| formula | symmetry | system | expt. | method | refractive index n at 589 nm with electron-hole interaction |
|---|---|---|---|---|---|
| Al2SrO4 | Ama2, no. 40 | - | Al2SrO4 (P21): refractive index 1.649 (at 589 nm, least principal value) | HSE06+BSE | 1.719 |
| 4H-SiC | P63mc, no. 186 | shear strain of +4.5% between the [0001] and [1-100] directions | unstrained SiC (4H, P63mc): refractive index 2.64 (at 600 nm) | HSE06+BSE | 2.664 |
| NaCaTeI | R3m | - | - | HSE06+BSE | 2.443 |
| MgGeZn2O4 | Pmm2 | - | - | HSE06+BSE | 2.445 |